First-principles data

IrGeTe<sub>4</sub> (P2/m); hybrid DFT (HSE06); calculated E<sub>gap</sub> 0.0 eV
Pt3ZrTeSe7 (P3m1), +3% uniaxial strain along [11-20]; rev-vdW-DF2; atomic volume 23 Å³/atom
Ti<sub>3</sub>WO<sub>8</sub> (Immm), +2.4% biaxial strain in the (001) plane, other dimensions held; DFT (r2SCAN); near-E<sub>F</sub> spin polarization 66.60 %; largest atomic spin magnetic moment 0.993 μB; strain energy 22.14 meV/atom; average in-plane stress (σ<sub>xx</sub> + σ<sub>yy</sub>)/2 (tensile > 0) 13.40 GPa
Zn<sub>4</sub>CdMgSe<sub>6</sub> (P3m1); r²SCANh; calculated E<sub>gap</sub> 2.1 eV
Au<sub>3</sub>AgPd<sub>20</sub> (I4/mmm); TM; electronic DOS in a window of about ±0.4 eV centered on the Fermi energy 1.449 states/eV per atom
Ta2WVTe8 (P3m1); GAM; near-E<sub>F</sub> spin polarization 4.57 %; largest atomic spin magnetic moment 1.239 μB
SnTi<sub>3</sub> (Pm-3m), +2.4% biaxial strain in the (110) plane, other dimensions held; DFT (r2SCAN); average nearest-neighbor distance 2.937 Å; shortest center-to-vertex distance in the Sn coordination polyhedron 2.937 Å; largest Sn–ligand distance in the first coordination shell 3.008 Å
In4AlPAs4 (Imm2); DFT (r2SCAN); formation energy per atom -0.4 eV per atom
C<sub>17</sub>H<sub>10</sub>FN<sub>3</sub>O<sub>2</sub> (P-1), at 3 GPa; r²SCAN+D3(BJ); lowest zone-center optical phonon frequency (negative if imaginary) 42.33 cm⁻¹
Hf<sub>3</sub>TeS<sub>5</sub> (P31m); PET-OMAD-S+D3(BJ) (machine-learned potential); formation energy per atom -1.6 eV per atom
C<sub>8</sub>H<sub>10</sub>N<sub>2</sub>O<sub>6</sub> (P1); r²SCAN+D3(BJ); calculated direct gap E<sub>g</sub>,dir 3.226 eV
Ag<sub>2</sub>SbOF<sub>5</sub> (Imm2); SOGGA; formation energy per atom -1.5 eV per atom